Compound; Space group; Case; Method; Remark; Result
Fe₆AlSbN₂; I-42m; fixed Fe₆AlAsN₂ cell; PBEsol; doubtful: the cell's symmetry or starting geometry may have kept it from a lower structure; net magnetic moment 0.16 μB per atom
HfWO₅; Pm; +2.4% shear, axes [010] and [001]; PBEsol; -; calculated smallest direct gap 1.651 eV